First-principles data

the (110) intermetallic MoRh2Zn surface (No. 123) (slab thickness = 7.9 Å) was studied in r2SCAN, where its surface energy equals 2.41 J/m².
Ta substituting for Ni in Ni3C (R-3c) (16.7% Ta) was studied in BLYP (remark: doubtful: the average over energy may be far from the value at the Fermi level itself, and can even change the other way), where its density of states within about 0.4 eV of the Fermi level equals 0.572 states/eV per atom.